Simulation summary

We ran rev-vdW-DF2 on Al(EtCp)Cl2 adsorbed on Al-terminated RuAl(100) and found that its r$_{max}$(Al–Cl), adsorbate-internal bonds is 2.35 Å.
We ran rev-vdW-DF2 on Al(CH$_3$)Cl$_2$ adsorbed on IrAl(110) exposing both Al and Ir atoms and found that its r$_{max}$(Al–Cl), adsorbate-internal bonds is 2.35 Å.
When Al(N(CH3)2)Cl2 adsorbed on Al-terminated Al3Ti(110) is calculated with rev-vdW-DF2, the r$_{max}$(Al–Cl), adsorbate-internal bonds is 2.40 Å.